At the r2SCAN+rVV10 level, ordered SnTe0.2S0.8 (C2/m) shows a bulk elastic modulus of 50 GPa.
At the r²SCAN level, Mg2NbPt9 (P4/mmm) shows a mean Mg Bader volume of 5.0 Å^3, a mean Nb Bader volume of 11.3 Å^3 and a mean Pt Bader volume of 18.0 Å^3.
At the r2SCAN+rVV10 level, Cl5 Cs1 Hg1 Zn1 (C2/c) shows an absolute value of the nuclear quadrupole coupling constant of zinc of 3.48 MHz and a maximum zinc nuclear quadrupole resonance (NQR) frequency of 0.980 MHz.
According to r²SCAN, LaRuBN (P4/nmm) has an intraband plasma frequency of 4.66 eV, an rms Fermi velocity ⟨v_F²⟩^(1/2) of 5.14 ×10⁵ m/s, a ρλ of 12.5 ×10⁻¹⁶ Ω m², a ħω_p,min of 1.72 eV, a Drude plasma energy (maximum over directions) of 5.57 eV and a product of resistivity and electron mean free path along the most favourable axis of 8.79 ×10⁻¹⁶ Ω m².